Computed values

Q: What does rev-vdW-DF2 give for SiH<sub>2</sub>I<sub>2</sub>* → SiH<sub>2</sub>I* + I* on the Si-terminated tetragonal MoSi<sub>2</sub>(112) surface with 1.8 C<sub>6</sub>H<sub>6</sub>/nm² preadsorbed (1.65 nm² cell)?
A: The Si-I distance in the transition state (breaking bond) is 2.60 Å, the magnitude of the transition state's imaginary frequency (rigid slab) is 101 cm-1, the net Bader charge on the adsorbate in the transition state is -0.11 e and the zero-point correction to the forward barrier is -0.02 eV.